Calculated properties

SiC: 4H-SiC with 2 C added and 1 Si removed, structure 3d4814 was studied in PBEsol, where its energy from the start equals -2.29 eV.
Within PBEsol, Al2O3: α-Al2O3 with 1 C, 2 O and 2 H added, and 1 Al removed, in charge state −1, structure b7326f is found to have an energy from the start of -1.92 eV.
Si: silicon with 3 O added and 1 Si removed, structure 38f54e was studied in r²SCAN, where its energy from the start equals -1.23 eV.
Within PBEsol, MgO: MgO with 2 B and 1 H added, and 3 Mg removed, in charge state −2, structure 110d0b is found to have an energy from the start of 1.04 eV.
HfO2: monoclinic HfO2 with 2 C and 2 F added, and 2 O removed, structure cd0741 was studied in PBEsol, where its energy from the start equals -1.07 eV.
In2O3: In2O3 with 2 Sn added and 3 In removed, in charge state −1, structure 4584dd was studied in PBEsol, where its energy from the start equals -0.39 eV.
Within PBEsol, AlN: AlN with 1 C and 3 O added, and 1 Al and 2 N removed, in charge state −1, structure 77b967 is found to have an energy from the start of -2.37 eV.
Within PBEsol, SiO2: α-quartz with 2 C and 1 N added, and 2 O removed, in charge state +1, structure 923f37 is found to have an energy from the start of 0.69 eV.